1. amorphous Al2O3 on bixbyite In2O3(001), model's 16 Al atoms bonded to five O in the amorphous Al2O3 in a stack: PBEsol on HSE06 geometries (remark: atoms' shifts narrowly missed their lab check; one small model of the interface; the frozen core made Al's shifts 12% off in test molecules) avg. initial-state Al 2p CLS vs. mean BE in the a-Al2O3 interior 0.04 eV, minimum initial-state Al 2p core-level shift relative to the mean line inside the amorphous Al2O3 -0.36 eV, maximum initial-state Al 2p XPS chemical shift, measured from the mean peak position inside the amorphous Al2O3 1.00 eV
2. Al2SiO5/GaN(0001) interface, model's 4 Al atoms bonded to four O and one N in the amorphous Al2SiO5 in a stack: PBEsol on HSE06 geometries (remark: atoms' shifts narrowly missed their lab check; one small model of the interface; the frozen core made Al's shifts 12% off in test molecules) avg. initial-state Al 2p CLS vs. mean BE in the a-Al2SiO5 interior -0.20 eV, minimum initial-state Al 2p core-level shift relative to the mean line inside the amorphous Al2SiO5 -0.86 eV, maximum initial-state Al 2p XPS chemical shift, measured from the mean peak position inside the amorphous Al2SiO5 0.37 eV
3. Al2O3/In0.5Ga0.5As(110) interface, model's 37 Al atoms bonded to four O in the amorphous Al2O3 in a stack: PBEsol on HSE06 geometries (remark: atoms' shifts narrowly missed their lab check; one small model of the interface; the alloy is an ordered stand-in; the frozen core made Al's shifts 12% off in test molecules) avg. initial-state Al 2p CLS vs. mean BE in the a-Al2O3 interior -0.09 eV, minimum initial-state Al 2p core-level shift relative to the mean line inside the amorphous Al2O3 -1.21 eV, maximum initial-state Al 2p XPS chemical shift, measured from the mean peak position inside the amorphous Al2O3 0.50 eV
4. Al2O3 on (0001)-oriented SiC (4H polytype), model's 6 Al atoms bonded to three O and one C in the amorphous Al2O3 in a stack: PBEsol on HSE06 geometries (remark: atoms' shifts narrowly missed their lab check; one small model of the interface; the frozen core made Al's shifts 12% off in test molecules) avg. initial-state Al 2p CLS vs. mean BE in the a-Al2O3 interior 0.18 eV, minimum initial-state Al 2p core-level shift relative to the mean line inside the amorphous Al2O3 -0.25 eV, maximum initial-state Al 2p XPS chemical shift, measured from the mean peak position inside the amorphous Al2O3 0.61 eV
5. amorphous Al2O3 layer between (001)-oriented TaN electrodes with an additional 4.8 oxygen atoms per square nanometre, model's 27 Al atoms bonded to five O in the amorphous Al2O3 in a stack: PBEsol on r2SCAN geometries (remark: atoms' shifts narrowly missed their lab check; one small model of the interface; the stack has a lower, rebuilt form; the shift's zero is unsure by a few tenths of an eV; the frozen core made Al's shifts 12% off in test molecules) mean Al 2p binding energy shift in the initial-state approximation, relative to the average binding energy in amorphous Al2O3 at 3–5.5 Å from the metal 0.08 eV, Al 2p ΔBE (initial state, min) vs. the a-Al2O3 average at 3–5.5 Å from the metal -0.71 eV, highest Al 2p binding energy shift in the initial-state approximation, relative to the average binding energy in amorphous Al2O3 at 3–5.5 Å from the metal 0.86 eV
6. amorphous Al2O3 between Pt(111) electrodes, model's 24 Al atoms bonded to five O in the amorphous Al2O3 in a stack: PBEsol on r2SCAN geometries (remark: atoms' shifts narrowly missed their lab check; one small model of the interface; the shift's zero is unsure by a few tenths of an eV; the frozen core made Al's shifts 12% off in test molecules) mean Al 2p binding energy shift in the initial-state approximation, relative to the average binding energy in amorphous Al2O3 at 3–5.5 Å from the metal 0.29 eV, Al 2p ΔBE (initial state, min) vs. the a-Al2O3 average at 3–5.5 Å from the metal -0.64 eV, highest Al 2p binding energy shift in the initial-state approximation, relative to the average binding energy in amorphous Al2O3 at 3–5.5 Å from the metal 0.92 eV
7. amorphous Al2O3 on amorphous Si3N4, model's 6 Al atoms bonded to three O and one N in the amorphous Al2O3 in a stack: PBEsol on HSE06 geometries (remark: atoms' shifts narrowly missed their lab check; one small model of the interface; the frozen core made Al's shifts 12% off in test molecules) avg. initial-state Al 2p CLS vs. mean BE in the a-Al2O3 interior 0.03 eV, minimum initial-state Al 2p core-level shift relative to the mean line inside the amorphous Al2O3 -0.44 eV, maximum initial-state Al 2p XPS chemical shift, measured from the mean peak position inside the amorphous Al2O3 0.71 eV